DFT results

Formula	System	Theory	Remark	Result
baddeleyite-type HfO2	Re_Hf, N↑ − N↓ equivalent to 0 μB at q = +3 and 1 μB at q = +2	r2SCAN + one-dimensional multiphonon theory with HSE06 coupling	the host also self-traps holes; the repulsion is overstated; such values missed their lab check badly, and real capture can be far faster	direct multiphonon-emission cross section for valence-band hole capture at 300 K, q = +2 4.5e-23 cm²
gaseous CaBr⁻	singlet, anion of: calcium monobromide	ωB97X-D3(BJ)	-	ZPVE 0.016 eV; ω_harm 250 cm⁻¹
vacancy-compensated La-doped Pca2₁ Hf0.5Zr0.5O2, La on 6.25% of cation sites and vacancies on 1.56% of O sites	(001) film, -1% biaxial strain, one Hf15Zr15La2O63 SQS	r2SCAN+rVV10	-	average Bader charge of La 2.13 e; average Bader charge of Hf 2.72 e; average Bader charge of Zr 2.68 e; average Bader charge of O -1.35 e
amorphous In2O3 (a-In2O3)	In atom (bonded to 5 O; 3.38 Å from the defect) at interstitial H (charge +1; as a hydroxyl; nearest metals In at 2.6 Å, In at 2.7 Å, In at 2.8 Å, In at 2.9 Å and In at 3.1 Å)	HSE06 on r2SCAN geometries	such values missed their lab check, which had only other elements; a learned potential made the glass	indium-115 quadrupolar coupling C_Q 137 MHz